Calculated properties

Within DFT-r2SCAN, an O atom (bonded to 1 In and 2 Ga; 2.89 Å from the defect) at an O vacancy (charge +2; the missing O was bonded to 2 In and 2 Ga; nearest metals In at 2.3 Å, Ga at 2.5 Å, In at 2.6 Å, Ga at 3.0 Å and Ga at 3.3 Å) in amorphous InGaZnO4 of low density (5.53 g/cm³) (remark: not checked against measurements; a learned potential made the glass; without the cell's charged background, about 0.2 eV higher per unit of positive charge; with the core hole its sign may differ) is found to have an initial-state ΔBE(O 1s) vs. the O mean in the defect-free film of 0.35 eV and an initial-state O 1s core-level binding energy shift relative to the same atom in the defect-free structure of 0.18 eV.